We ran mBJ on HgZnS$_2$ (space group P3m1) and found that its harmonic average of the effective mass of holes over crystal directions is 0.541 m_0.
We ran PBE+D3 on KCaCO$_3$F (space group P$\bar{6}$m2) (-1.2% (0001) biaxial strain) and found that its mean clamped-ion dielectric constant is 2.451, its directionally averaged long-wavelength refractive index is 1.565 and its double refraction (n$_e$ − n$_o$) is -0.131.
We ran TPSS on InSbS$_3$ (space group R3m) (at the lattice parameters of InSbSe$_3$) and found that its calculated E$_g$ (direct) is 1.059 eV.
When InAlAs$_2$ (space group P$\bar{3}$m1) is calculated with optB88-vdW, the DOS within ~0.2 eV of E$_F$ is 0.447 states/eV per atom and the mean Fermi velocity ⟨v$_F$⟩ is 6.194 10⁵ m/s.
When zinc-blende GaSb (at the lattice parameters of GaBi) is calculated with PET-OMAD-S (machine-learned potential), the B$_0$ is 30 GPa. Experiment gives unstrained GaSb (4-coordinated, F-43m) a bulk modulus of 56.1 GPa.
We ran DFT-PBEsol on Sn$_2$SiGe$_3$ (space group P3m1) (+2% (0001) biaxial strain) and found that its DOS within ~0.2 eV of E$_F$ is 0.064 states/eV per atom, its elastic strain energy is 8.005 meV atom⁻¹ and its average in-plane stress (tensile positive) is 2.481 GPa.
When NaOH (space group Pbcm) is calculated with DFT-PBEsol (remark: doubtful), the harmonic average of the effective mass of holes over crystal directions is 1.346 m_0.
When AuS$_2$ (space group Fmmm) is calculated with rev-vdW-DF2, the mean atomic volume is 22 Å³ per atom.
When B4N3P (space group P-6m2) is calculated with GFN1-xTB (tight binding) (remark: doubtful: it relaxed to a cell whose proportions differ from the given one's by over 8%), the polycrystalline shear modulus in the Voigt-Reuss-Hill approximation is 45.90 GPa, the Young's modulus E in the Hill approximation is 121.8 GPa, the elastic constant C$_{11}$ is 599.1 GPa, the elastic constant C$_{12}$ is 335.9 GPa, the elastic constant C$_{13}$ is 8.43 GPa and the elastic constant C$_{33}$ is 20.30 GPa.
When ThNi2Ge2 (space group P4/nmm) is calculated with SevenNet-0 (machine-learned potential) (remark: without LO-TO splitting), the maximum zone-center phonon frequency (no LO-TO splitting) is 239 cm⁻¹.
We ran DFT (LDA) on CoNi$_3$Ge$_4$ (space group Pm) and found that its DOS within ~0.2 eV of E$_F$ is 0.332 states/eV per atom.
When cubic K$_2$SnBr$_6$ (space group Fm$\bar{3}$m) is calculated with DFT-r2SCAN, the mean atomic volume is 33 Å³ per atom.
When Cr$_3$MnSe$_4$ (space group P2/m) is calculated with PET-OMat-S (machine-learned potential) (remark: not the ground state), the formation energy is -0.3 eV atom⁻¹.
When TaNbN$_2$ (space group C2) (ε_[100] = -3.6%, uniaxial) is calculated with DFT (LDA), the calculated band-gap energy is 0.2 eV.
When In$_2$Ga$_3$AlN$_6$ (space group P3m1) (+0.8% (11$\bar{2}$0) biaxial strain) is calculated with PET-MAD-S 1.6 (machine-learned potential), the mean atomic volume is 13 Å³ per atom.
When Lu3Fe6Ni2Tl (space group P63/mmc) is calculated with DFT-PBE, the largest local spin magnetic moment μ$_{spin}$ is 2.200 Bohr magnetons.
We ran DFT-PBEsol on ScIn$_2$GaN$_4$ (space group P3m1) and found that its calculated band-gap energy is 0.8 eV.
We ran DFT-PBEsol on Ru3CN2 (space group Amm2) and found that its formation energy is 0.6 eV atom⁻¹.
We ran DFT-PBEsol on Pt$_2$Pd$_2$GeSi$_3$ (space group Pm) (+1.5% [100]/[010] shear strain) and found that its DOS within ~0.2 eV of E$_F$ is 0.246 states/eV per atom, its elastic strain energy is 0.814 meV atom⁻¹ and its τ is 1.164 GPa.
We ran DFT (LDA) on zincite (ZnO) and found that its calculated band-gap energy is 0.8 eV. Experimentally, it has a band gap of 3.3 eV (adamantine, 300 K).
When Sr$_2$BiTaO$_6$ (space group Amm2) (-2% (010) biaxial strain) is calculated with DFT-PBE, the calculated E$_g$ (direct) is 1.960 eV.
When Nb$_3$W$_3$C$_5$ (space group Cm) (+0.8% (001) biaxial strain) is calculated with SevenNet-l3i5 (machine-learned potential), the elastic strain energy is 1.171 meV atom⁻¹ and the average in-plane stress (tensile positive) is 1.992 GPa.
We ran DFT-PBEsol on NaBiHf$_2$O$_6$ (space group P4/mmm) and found that its lowest optical phonon frequency at Γ (imaginary shown as negative) is -155.7 cm⁻¹.
When zinc-blende AlN is calculated with DFT-PBEsol, the polycrystalline shear modulus in the Voigt-Reuss-Hill approximation is 120.2 GPa, the Young's modulus E in the Hill approximation is 300.6 GPa, the energy relative to wurtzite is 22.27 meV atom⁻¹, the ν$_H$ is 0.251 and the Vickers hardness (empirical model) is 18.14 GPa. When AlN (P63mc) is measured, the shear modulus is 126 GPa (ceramic, hot-pressed), the Young's modulus is 320 GPa (ceramic, 170 W/m/K grade substrate) and the Poisson's ratio is 0.25 (ceramic, hot-pressed). When AlN (hexagonal, P63mc) is measured, the microindentation hardness is 12 GPa.